First-principles data

## Ca3In2As4 (C2/m)
PET-OMat-S (machine-learned potential) results
volume: 28.7 Å3/atom

## Al4 Cu4 Ta3 W1 (Cm), point defect Cu_Al^× (next to 2 Al, 4 Cu and 6 Ta), 36-atom cell
GGA-PBEsol results
remark: doubtful: the average over energy may be far from the value at the Fermi level itself, and can even change the other way
electronic density of states near the Fermi level (within about 0.4 eV): 0.547 states/eV per atom

## Mg1 Rh5 Ti4 (P4/mmm)
HSE results
calculated band gap: 0.00 eV

## Ca1 Ga2 Ge2 Sr2 (010) (Immm), 9.2 Å film
GGA-PBEsol results
E_surf: 0.92 J m⁻²

## BeAg2SiSe4 (I-4)
HSE results
calculated band gap: 2.50 eV

## YAu2Ga2 (I4/mmm), Zn substituting for Ga, 1 in 10
r2SCAN+D3(BJ)+SOC results
remark: doubtful: it includes the strain energy of another functional's geometry
substitution energy: 0.18 eV

## Ag7 Cu1 (Fm-3m)
SCAN+rVV10 results
electronic density of states near the Fermi level (within about 0.4 eV): 0.258 states/eV per atom

## Ca2 Ge1 P2 (Cmc2_1)
mTASK results
calculated band gap: 0.93 eV

## Ca6 Ge1 O8 (Fm-3m)
AM05 results
calculated largest E_g near the Fermi energy: 2.904 eV
calculated occupied-unoccupied gap: 2.904 eV

## Ag1 Au3 Sr2 (Cm)
MACE-MPA-0 (machine-learned potential) results
remark: without LO-TO splitting
ω_max(Γ): 127 cm^-1

## LuScO2 (R-3m)
r²SCAN results
volume: 15.9 Å3/atom

## Mg7PbGe4 (Cm), far pair
HSE results
remark: doubtful: it includes the strain energy of another functional's geometry
pair interaction energy (negative = attractive): -0.866 eV

## MoPt12In3 (P4/mmm), neutral Pt vacancy (site 2 of 5), 32-atom cell, from the pure elements
SCAN+rVV10 results
remark: doubtful: it includes the strain energy of another functional's geometry
E_form: 1.57 eV

## Ir2 O9 P1 W2 (Cm), far pair
vdW-DF3-opt2 results
remark: doubtful: it includes the strain energy of another functional's geometry
pair interaction energy (negative = attractive): 0.855 eV

## Mn1 Pd1 Te4 (010) (C2/m), 8.0 Å film
HSE results
remark: doubtful: it includes the strain energy of another functional's geometry
E_surf: 0.45 J m⁻²

## Ca2Pd4InSb3 (P-4m2), neutral Ca-on-Pd antisite (site 2 of 3), 30-atom cell, from the pure elements
r²SCAN results
E_form: 0.28 eV

## Al4 As5 In2 Sb1 (P3m1), point defect Ga_Al (site 2 of 4), 1 in 16
MACE-MPA-0 (machine-learned potential) results
substitution energy: 0.25 eV

## Cr1 I6 Li1 Rb2 (10-10) (P-3m1), 13.6 Å film
r2SCAN+rVV10 results
electron affinity (EA): 4.07 eV

## Bi1 Si1 Te3, point defect Pb_Bi in a sheet, 1 in 6
r²SCAN results
remark: doubtful
total spin magnetic moment of the cell: 0.500 Bohr magnetons
largest atomic spin magnetic moment: 0.032 Bohr magnetons

## Te4Bi3AsCl4 (Cm)
HSE06+D3 results
calculated band gap: 1.46 eV

## Hf1 Nb1 Pd1, (100) thin film, about 8 Å thick (on the ordered crystal's own axes), with Ni for the outermost Pd
HSE results
calculated band gap: 0.00 eV

## As1 Ba1 Bi1 Cu1 (P4/nmm), point defect v_Ba^×, 32-atom cell, from the pure elements
r2SCAN+D4 results
E_form: 4.17 eV

## Al2 Mo4 W1 (R3m)
LDA results
remark: doubtful: it includes the strain energy of another functional's geometry
ΔE_mix vs. R-3m Al2W5 and R-3m Al2Mo5: -18.19 meV per atom

## lead germanate (P3), point defect Bi_Pb (site 7 of 9), 1 in 15
HSE results
calculated largest E_g near the Fermi energy: 2.939 eV
calculated occupied-unoccupied gap: 0.000 eV
experiment: undoped Pb5Ge3O11 (P3): band gap = 3.2 eV (single crystal, approximate)

## Al2 Ir1 V1 (Fm-3m)
MACE-MPA-0 (machine-learned potential) results
B_0: 165 GPa

## Cl1 F4 K5 (R-3m), point defect Sr_K (site 2 of 3), 1 in 15
vdW-DF-cx results
calculated largest E_g near the Fermi energy: 4.899 eV
calculated occupied-unoccupied gap: 0.000 eV

## C2 Ge5 Si3 (010) (Imm2), 7.3 Å film
PET-OMAD-S (machine-learned potential) results
E_surf: 0.99 J m⁻²

## Al2 As3 Ga6 N5 (P1)
r2SCAN+SOC results
electronic density of states near the Fermi level (within about 0.4 eV): 0.041 states/eV per atom

## C3 Co1 N3 Sr3 (0001) (P6_3/m), 8.0 Å film
r²SCAN results
E_surf: 0.71 J m⁻²

## S1 Se7 Sn4 (Cm)
GGA-PBEsol results
remark: doubtful
electron effective mass m*: 0.32 mₑ

## Pt2AuZn6 (C2/m), (100) surface, 8.1 Å film
HSE12s results
electronic density of states near the Fermi level (within about 0.2 eV): 0.300 states/eV per atom

## Hf3 S4 Te2 (C2/m), 2D slab, 1 layer
r2SCAN+D3(BJ) results
cleavage energy: 0.28 J m⁻²